Simulation summary

Crystal	Symmetry	Case	Functional	Remark	Result
(-111)-oriented monoclinic ZrO2 after surface hydroxylation (4.5 × 10¹⁴ OH/cm² in bridging sites)	-	O atom (in C5HF6O2; bonded to C, and to Zr of the surface; one of 2 alike) of reacted hexafluoroacetylacetone (enol) (split into C5HF6O2 (on Zr) and H (on O)), adsorbed at an areal density of 0.75/nm²	r2SCAN on r2SCAN+rVV10 geometries	other products may be lower	ground-state Bader charge of O -1.20 e; initial-state O 1s CLS range over like atoms (max − min) 0.15 eV
wurtzite-type Ga0.75Sc0.25N with boron substituted on 2.08% of the cation sites	-	zero stress, one Ga35Sc12BN48 special quasirandom structure (SQS)	r2SCAN+rVV10	-	mean Born effective charge of N, ⊥ c -2.77 e; average Born effective charge of N along the c axis -2.92 e
Ruddlesden-Popper Ba2TiO4	-	(001) film at -2% biaxial strain, space group I4/mmm, the ideal Ruddlesden-Popper cell's axes a ≤ b, single domain at 0 K and fixed strain	DFT (LDA)	the same calculation in r2SCAN+rVV10 missed its lab check	mean static relative permittivity 46.6; static k value in the film thickness direction 21.9; static dielectric constant along a 59.0; b-axis static dielectric constant 59.0; static permittivity parallel to the c axis 21.9
HfCl4 adsorbed on the hydroxylated (010) surface of β-Ga2O3 bearing 5.8 terminal OH/nm² and 5.8 bridging OH/nm²	-	not dissociated, surface concentration 0.73E14 cm-2	r2SCAN+rVV10	-	adsorbate charge state from Bader charge analysis (net charge, electron gain negative) -0.09 e; vacuum energy level shift on adsorption 1.45 eV
low-density a-InGaZnO4 (ρ = 4.75 g/cm³)	-	O atom (of a hydroxyl; neighbours Zn at 2.00 Å (which has 4 O), In at 2.33 Å (5 O), In at 2.48 Å (4 O); H at 0.971 Å; 0.97 Å from the defect) at interstitial H (charge -1; as a hydroxyl; nearest metals Zn at 2.5 Å, In at 2.8 Å, Ga at 2.9 Å, In at 2.9 Å and Ga at 3.5 Å)	HSE06 on r2SCAN geometries	such values missed their lab check; a learned potential made the glass; it may ionize in a larger cell; metals trap two of the electrons, and in HSE06 such forms are almost never as stable as charge +1; includes a lasting rearrangement of the glass	C_Q (e²qQ/h) of ¹⁷O -6.39 MHz; asymmetry parameter η of the electric field gradient tensor 0.22
BH3(ads) → BH2(ads) + H(ads) on Rh(111) at a B precoverage of 23.8 nm⁻²	-	supercell area of 1.01 nm²	harmonic transition-state theory on rev-vdW-DF2	this method missed its lab check on clean surfaces' barriers; the layer has a lower arrangement that the search missed; the surface itself rearranges; counts from the reactant's rearranged layer; the top may be too high, as its layer is in a higher form than the reactant's	log₁₀ of the surface reaction probability per collision from the gas phase at 300 °C 0.0
amorphous HfO2 with 6.7 OH/nm²	-	reaction O-H* + Hf(MeCp)2Me(OMe) → O-Hf(MeCp)2Me* + MeOH (Hf(MeCp)2Me(OMe) = methoxo(methyl)bis(methylcyclopentadienyl)hafnium) at a full inhibitor layer of trimethoxy(propyl)silane (bound by Si(nPr)(OMe)3 + H* → SiC5H13O2* + CH4O; 2.5 per nm²), less one molecule per cell,, at a gas pressure of 10 Pa, in a 1.19 nm² simulation cell	transition-state theory on rev-vdW-DF2//r2SCAN+rVV10	not checked against measurements; from a constrained structure, not a true saddle; one patch of a glass that a learned potential made; the products lie above the transition state; with estimated vibrations	Arrhenius activation energy of the reaction from the adsorbed state at 250 °C 1.77 eV; log10 of the surface reaction rate constant relative to the adsorbed state, k in s⁻¹, T = 250 °C -6.2; log10 of the reaction probability at 250 °C -16.7
SiF3CH3 on Si-terminated CoSi2(111)	-	-	rev-vdW-DF2	-	carbon–hydrogen bond length in the adsorbate 1.10 Å; carbon–silicon bond length in the adsorbate 1.83 Å; silicon–fluorine bond length in the adsorbate 1.59 Å
an adlayer of CH3C on Mo(111)	-	1.2 nm² cell	optB88-vdW//rev-vdW-DF2	-	E_form per adsorbate (mean, 0.8 nm⁻², reference states CH4(g), H2(g)) 1.18 eV; E_form per adsorbate (mean, 1.7 nm⁻², reference states CH4(g), H2(g)) 1.02 eV; E_form per adsorbate (mean, 3.3 nm⁻², reference states CH4(g), H2(g)) 1.00 eV; E_form per adsorbate (mean, 4.2 nm⁻², reference states CH4(g), H2(g)) 1.00 eV; E_form per adsorbate (mean, 5.8 nm⁻², reference states CH4(g), H2(g)) 1.01 eV; E_form per adsorbate (mean, 6.7 nm⁻², reference states CH4(g), H2(g)) 1.19 eV
third transition state in the aqueous cleavage of the Si-H bond of Si(OH)F2-H by HF2⁻	-	3 further explicit waters, etchant at 1 mol/L, associative path; at this point: Si-H breaks and H transfer	B3LYP-D4/C-PCM	-	Si(central)–H(leaving) bond length 1.669 Å; absolute value of the imaginary frequency 740 cm^-1
wurtzite aluminum nitride	P63mc, No. 186	complex formed by B substituting for Al and the Al vacancy, charge -2, spin 1/2, about C1 symmetry, nucleus: Al with 4 N at 1.87 to 1.95 Å, 1.95 Å from the atom with the most spin	hybrid DFT (HSE06)	the isotropic part lacks core polarization	principal ²⁷Al hyperfine coupling of smallest magnitude -24.0 MHz; ²⁷Al principal hyperfine constant A_ii (middle in magnitude) -26.5 MHz; largest-magnitude principal value of the ²⁷Al hyperfine tensor -27.0 MHz
anion dissociation (AlH2I⁻ → AlHI⁻ + H, gas phase)	-	-	ωB97M-V//ωB97X-D3(BJ)	not checked against measurements	D(0 K) 2.37 eV
L12 NbZn3	Pm-3m	(001) top surface, current along [100], single crystal with fully diffuse surfaces	r2SCAN + a Boltzmann size-effect model	not checked against measurements; its bulk resistivity comes from a calculation that missed its lab check	295 K resistivity of a 5 nm-thick film 23.4 micro-ohm cm; 295 K resistivity of a 10 nm-thick film 18.3 micro-ohm cm; 295 K resistivity of a 20 nm-thick film 15.1 micro-ohm cm
gaseous CClBr	-	name: bromochloromethylene	CCSD(T)//ωB97X-D3(BJ)	-	vertical IP 9.76 eV; adiabatic ionization potential 9.03 eV
bare Ru(0001)	-	reaction Ru(EtCp)(dmpd) → C14H19Ru* + H* (by C-H scission; Ru(EtCp)(dmpd) = (2,4-dimethylpentadienyl)(ethylcyclopentadienyl)ruthenium) at a full inhibitor layer of aniline (bound by aniline → C6H6N* + ½ H2; 1.9 per nm²), 1.57 nm² cell	optB88-vdW//r2SCAN+rVV10	not checked against measurements	transition-state level, with the zero of energy at the separated reactants -0.48 eV; activation barrier from the adsorbed state 0.66 eV; TS energy on the inhibited surface relative to that on the uninhibited surface, each at its best site 0.56 eV; ΔE, separated reactants → adsorbed products -1.15 eV
OSG network (SiCOH) of composition Si27C18O45H54 with 1.5 silicon atoms per CH3 group	-	reaction Si-O + H2S → Si-SH + H-O of one molecule with one Si-O bond, at a typical Si–O–Si linkage of 148°, breaking bond 1.63 Å, target Si bonded to 3 O and 1 C, leaving O to 2 Si	r2SCAN+rVV10	this method missed its lab check on reaction energies; the glass is a bond-switching model	Gibbs energy of reaction Δ_rG (25 °C, all partial pressures 1 bar) 1.31 eV; Gibbs energy of reaction Δ_rG (400 °C, all partial pressures 1 bar) 1.91 eV; Gibbs energy of reaction Δ_rG (900 °C, all partial pressures 1 bar) 2.66 eV
O_i defect in amorphous In-Ga-Zn oxide, cation ratio In:Ga:Zn = 1:4:1	-	at a site where it rests at charge 0 as a peroxide ion, with O bonded to In at 2.17 Å, In at 2.23 Å, and O bonded to Ga at 1.93 Å, Ga at 2.02 Å, Fermi level at the conduction band minimum, against ½O2	HISS	a learned potential made the glass; not checked against measurements, and a related check on crystals missed; one site in one model	charged-state formation energy (q = 0) 0.87 eV; charged-state formation energy (q = -2) -2.22 eV
the reaction SiHCl* → SiH* + Cl* on Ni-terminated δ-Ni2Si(100) (axes b < a < c)	-	-	rev-vdW-DF2	not checked against measurements	energy change of the surface reaction, each species adsorbed on its own -0.07 eV
gas-phase reaction Hf(CH3O)3Cp + SiH(NH2)3 → HfH(CH3O)3 + Si(NH2)3(cyclo[CHCHCHCHCH])	-	second reactant: a molecular model of a hydride on nitride; surface modeled: silicon nitride	transition-state theory with Eckart tunneling on ωB97M-V//ωB97X-D3(BJ)	not checked against measurements; another of the model's groups binds in the highest saddle, which may lie too low	log10 of the reaction efficiency k/k_coll at 100 °C in the high-pressure limit -21.5; log10 of the reaction efficiency k/k_coll at 200 °C in the high-pressure limit -18.5; log10 of the reaction efficiency k/k_coll at 300 °C in the high-pressure limit -16.5; log10 of the reaction efficiency k/k_coll at 400 °C in the high-pressure limit -15.2
amorphous SiO2 with 4.1 OH groups/nm²	-	Hf atom (in HfI2; bonded to 2 I, and to 2 O of the surface) of the adsorbed product of the step O-H* + O-HfI3* → (O)2HfI2* + HI (earlier: HfI4 binds at O-H and loses I as HI), adsorbed at an areal density of 0.69/nm²	r2SCAN ΔSCF on r2SCAN+rVV10 geometries	not checked against measurements; one small patch, and a learned potential made the glass; the surface is metastable, as it has a lower form; the product may have lower forms; less sure for a transition metal in a compound	Hf 4f7/2 chemical shift referenced to the hafnium atom bonded to 4 I in the free HfI4 molecule -0.39 eV; initial-state component of the Hf 4f7/2 binding energy shift with respect to Hf coordinated by 4 I atoms in gaseous HfI4 -0.37 eV; Hf 4f7/2 final-state shift (screening part only) vs. Hf bonded to 4 I in HfI4(g) -0.02 eV
amorphous Al2O3 with 7.2 OH/nm²	-	reaction O-H* + MoO2Cl2 → O-MoO2Cl* + HCl at a full inhibitor layer of iodoethane (bound by EtI + H* → C2H5* + HI; 4.5 per nm²), at a gas pressure of 10 Pa, in a 1.11 nm² simulation cell	transition-state theory on HSE06-D3(BJ)//r2SCAN+rVV10	not checked against measurements; a higher saddle may lie on the way; an unconfirmed saddle; one patch of a glass that a learned potential made; the slab has a lower form; with estimated vibrations	Arrhenius activation energy of the reaction from the adsorbed state at 400 °C 0.53 eV; log10 of the surface reaction rate constant relative to the adsorbed state, k in s⁻¹, T = 400 °C 9.2; log10 of the reverse rate constant in s⁻¹ at 400 °C 12.7; log10 of the reaction probability at 400 °C -1.1
diamond cubic silicon	-	complex formed by a substitutional Al dopant and a substitutional Au dopant, charge -1, spin 1/2, about Cs symmetry, nucleus: Si with 3 Si at 2.32 to 2.37 Å and 1 Au at 2.40 Å, with the most spin, mean of 2 alike	hybrid DFT (HSE06)	-	net unpaired spin inside the atomic Voronoi polyhedron 0.186 electrons; s contribution to the site's PAW-sphere spin magnetisation 0.011 electrons; atomic p spin population ρ_p (PAW sphere) 0.070 electrons; d-orbital spin population in the atom's PAW sphere 0.001 electrons
the gas-phase dissociation TiCpBr3 → TiBr3 + Cp	-	-	r2SCAN-D4//ωB97X-D3(BJ)	not checked against measurements	BDE(0 K) 3.23 eV
process e⁻ + C2H5F → CH2F + CH3⁻ (dissociative attachment, gas phase)	-	parent molecule: fluoroethane	B2GP-PLYP-D3(BJ)//ωB97X-D3(BJ)	not checked against measurements	thermochemical reaction threshold ΔE(0 K) 3.87 eV
free pair of neutral germanium and barium atoms	-	unrestricted formalism, lowest electronic state obtained	scalar-relativistic r2SCAN	-	⟨S²⟩ at 0.7 Å 6.02; ⟨S²⟩ at 0.8 Å 0.00; ⟨S²⟩ at 0.9 Å 0.00; ⟨S²⟩ at 1 Å 0.00; ⟨S²⟩ at 1.1 Å 0.00; ⟨S²⟩ at 1.2 Å 0.00
gas-phase oxygen transfer RhCp + N2O → RhOCp + N2	-	-	transition-state theory with Eckart tunneling on PW6B95-D3(BJ)//ωB97X-D3(BJ)	the same calculation in ωB97M-V missed its lab check on rates; needs a change of spin, so may be far slower; overstated, as the saddle lies below the reactants	common logarithm of the limiting high-pressure second-order rate constant in cm³/(molecule·s) at 100 °C via the triplet pathway -10.2; common logarithm of the limiting high-pressure second-order rate constant in cm³/(molecule·s) at 200 °C via the triplet pathway -10.7; common logarithm of the limiting high-pressure second-order rate constant in cm³/(molecule·s) at 300 °C via the triplet pathway -11.0; common logarithm of the limiting high-pressure second-order rate constant in cm³/(molecule·s) at 400 °C via the triplet pathway -11.2
Cu (copper)	Fm-3m, No. 225	compressive loading in the [111] direction, uniaxial stress state	DFT (r2SCAN)	past the first instability in r2SCAN	Cu–Cu distance for the most elongated neighbor pair under 14% compressive strain 2.705 Å; Cu–Cu distance for the most elongated neighbor pair under 16% compressive strain 2.752 Å; Cu–Cu distance for the most elongated neighbor pair under 18% compressive strain 2.805 Å; Cu–Cu distance for the most elongated neighbor pair under 20% compressive strain 2.865 Å
dissociative electron attachment to gas-phase (AlF3)2 yielding AlF3⁻ and AlF3	-	-	CCSD(T)//ωB97X-D3(BJ)	not checked against measurements	thermochemical reaction threshold ΔE(0 K) 1.21 eV
gas-phase reaction Y(mmp)3 → Y(mmp)2 + mmp	-	mmp: 1-methoxy-2-methyl-2-propoxo	a collision-limit estimate on r2SCAN-D4//PBE0-D3(BJ)	not checked against measurements; the functionals disagree widely	upper-bound log10 k(p→∞) at 200 °C, with k in s⁻¹ -35.2; upper-bound log10 k(p→∞) at 300 °C, with k in s⁻¹ -25.4; upper-bound log10 k(p→∞) at 400 °C, with k in s⁻¹ -18.5
the reaction Co(iPr-amd)* → Co* + iPr-amd* on Co(0001)	-	iPr-amd: N,N'-diisopropylacetamidinate	harmonic transition-state theory on r2SCAN+rVV10//rev-vdW-DF2	the same calculation in rev-vdW-DF2 missed its lab check on barriers	log₁₀ of the forward rate constant k_f (s⁻¹) at 200 °C 6.8; log₁₀ of the forward rate constant k_f (s⁻¹) at 300 °C 7.8; log₁₀ of the forward rate constant k_f (s⁻¹) at 400 °C 8.5; log10(k_rev/s⁻¹) at 300 °C, per site at unit coverages 8.6
H_i defect in amorphous In-Ga-Zn oxide, cation ratio In:Ga:Zn = 3:1:1	-	-	DD-PBE0	a learned potential made the glass; not checked against measurements; only 6 of 32 sites gave a value; a larger cell would probably lower r2SCAN's barrier at most sites	std. dev. over sites of the lowest single-hop barrier, H from metal to hydroxyl, charge -1 0.30 eV
reaction cyclo[C(CH3)CH2CH2CHCH]* → MeCpH* + H* on Sc/Si-terminated ScSi(010) (axes c < a < b)	-	MeCpH: 1-methylcyclopentadiene	RPBE//rev-vdW-DF2	the program warned about an electronic state; the barrier may be too low, as DFT didn't follow the whole path	activation energy (E_a) relative to the adsorbed reactant state 1.06 eV